gaseous AlMe(OEt)⁻, singlet, anion of: ethoxo(methyl)aluminium
functional: ωB97X-D3(BJ)
zero-point energy: 2.830 eV